Compound, Space group, Method, Incompressibility [GPa]
YInAl2N4, I-4, DFT (r2SCAN), 161
tetragonal Na₃TaS₄, "I4̄2m, #121", DFT-PBEsol, 24